At the r2SCAN level, HgMg3Te4 (Amm2) (+2% uniaxial strain along [001], other dimensions held) (remark: without LO-TO splitting) shows a highest Γ-point phonon frequency of 274 1/cm.
According to PET-OMAD-S (machine-learned potential), Rb2TeO3 (rubidium tellurite) (P321) (+0.75% biaxial strain in the (0001) plane) (remark: without LO-TO splitting) has a highest Γ-point phonon frequency of 731 1/cm.
At the PET-MAD-S 1.6 (machine-learned potential) level, V2BC (Amm2) (remark: without LO-TO splitting) shows a highest Γ-point phonon frequency of 684 1/cm.
According to r2SCAN+D3(BJ), ZrTe (P4/nmm) (+2.4% biaxial strain in the (001) plane, other dimensions held) (remark: without LO-TO splitting) has a highest Γ-point phonon frequency of 196 1/cm.
According to PBEsol, CsRbHCl (R3m) (+1.6% biaxial strain in the (0001) plane) (remark: without LO-TO splitting) has a highest Γ-point phonon frequency of 532 1/cm.
At the r2SCAN level, Sc3Se (Cmcm) (remark: without LO-TO splitting) shows a highest Γ-point phonon frequency of 254 1/cm.
According to LDA, Rb2CaMgF6 (Fm-3m) (at 3 GPa) (remark: without LO-TO splitting) has a highest Γ-point phonon frequency of 540 1/cm.
According to r2SCAN, Cs2AuI (R3m) (remark: without LO-TO splitting) has a highest Γ-point phonon frequency of 68 1/cm.
According to HSE06, TiAuGa2 (P4/mmm) (on the lattice of TiAuAl2) (remark: without LO-TO splitting) has a highest Γ-point phonon frequency of 260 1/cm.
According to PBEsol, In5Sn (Cmmm) (remark: without LO-TO splitting) has a highest Γ-point phonon frequency of 115 1/cm.
According to r2SCAN, Zn3Sn2SiP6 (C2) (on the lattice of Zn3SiGe2P6) (remark: without LO-TO splitting) has a highest Γ-point phonon frequency of 531 1/cm.
According to PET-OMAD-S (machine-learned potential), TiPtCu (P-6m2) (remark: without LO-TO splitting) has a highest Γ-point phonon frequency of 248 1/cm.
At the r2SCAN level, InGa3Al2Sb6 (P3m1) (remark: without LO-TO splitting) shows a highest Γ-point phonon frequency of 324 1/cm.
At the PBEsol level, Ta3MoZn2C2 (P3m1) (remark: without LO-TO splitting) shows a highest Γ-point phonon frequency of 704 1/cm.
According to PBEsol, B2 CoGa (Pm-3m) (+2% biaxial strain in the (111) plane) (remark: without LO-TO splitting) has a highest Γ-point phonon frequency of 256 1/cm.
According to LDA, WH (tungsten monohydride) (P63/mmc) (-4.5% biaxial strain in the (0001) plane) (remark: without LO-TO splitting) has a highest Γ-point phonon frequency of 1165 1/cm.